Simulation summary

Mg5CdS6 in C2/m; hybrid DFT (HSE06); theoretical minimum vertical band gap 3.083 eV
YGaF6 in Fm-3m; hybrid DFT (HSE06); theoretical minimum vertical band gap 8.996 eV
BeZnSe2 in Pmn21, (110) surface, 10.2 Å film; HSEsol; theoretical minimum vertical band gap 2.567 eV
(110) Ca2AuBi surface in Fm-3m, 5.3 Å film; hybrid DFT (HSE06); theoretical minimum vertical band gap 0.757 eV
TiSiC2 in Pmc2_1; hybrid DFT (HSE06); theoretical minimum vertical band gap 1.528 eV
RbLi2YCl6 in R-3, (11-20) surface, 6.5 Å film; DFT (PBEsol); theoretical minimum vertical band gap 4.607 eV
Li2HfBr6 in P-31m, sheet, 2 layers; HSEsol; theoretical minimum vertical band gap 4.520 eV
(010) TeSe surface in P2_12_12_1, 6.6 Å film; hybrid DFT (HSE06); theoretical minimum vertical band gap 1.009 eV; vs expt.: bulk Se0.5Te0.5 (alloy, P3121): optical gap = 0.75 eV (approximate, nominal composition, optical absorption)